monoclinic Ag<sub>2</sub>CuFeO<sub>4</sub> in No. 10 by DFT-PBEsol → DOS near E<sub>F</sub> (about ±0.2 eV) 0.488 states/eV per atom, spin polarization near the Fermi level -52.60 %, maximum atom-resolved spin moment 1.471 μ_B